Formula	Space group	System	Method	Average Mössbauer isomer shift (IS) referenced to CaSnO$_3$ or SnO$_2$ [mm/s]
YPd6Sn4	P-6m2	119Sn Mössbauer spectrum	r2SCAN	1.69
Li4Cr2Sn3V3O16	P1	119Sn Mössbauer spectrum	r2SCAN	0.31
Sr$_2$AgAu$_3$Sn$_4$	No. 115	119Sn Mössbauer spectroscopy	r2SCAN	2.03
Lu$_2$NiSn$_6$	No. 65	119Sn Mössbauer spectroscopy	r2SCAN	2.06
Sr2AgGa3Sn4	P-4m2	119Sn Mössbauer spectrum	r2SCAN	2.15
Ti12ZnSn3	Pmmm	119Sn Mössbauer spectrum	r2SCAN	1.51
In$_6$GaSn$_5$	No. 71	119Sn Mössbauer spectroscopy	r2SCAN	2.65
Ca$_2$MgPd$_3$Sn$_4$	No. 115	119Sn Mössbauer spectroscopy	r2SCAN	1.84
La2SnTe	C2/c	119Sn Mössbauer spectrum	r2SCAN+rVV10	2.00
CrPd12Sn3	P4/mmm	119Sn Mössbauer spectrum	r2SCAN	1.68
BaPdAuSn2	P4/nmm	119Sn Mössbauer spectrum	r2SCAN	2.00
Cs$_2$HgSn$_3$Se$_8$	No. 19	119Sn Mössbauer spectroscopy	r2SCAN+rVV10	1.60
Y$_4$InSn$_3$	No. 25	119Sn Mössbauer spectroscopy	r2SCAN	1.86
Ca$_2$Au$_4$ZnSn$_3$	No. 115	119Sn Mössbauer spectroscopy	r2SCAN	1.80
LaAg$_3$Sn$_2$	No. 12	119Sn Mössbauer spectroscopy	r2SCAN	1.94
Fr$_2$Sn$_3$Te$_5$	No. 12	119Sn Mössbauer spectroscopy	r2SCAN+rVV10	3.00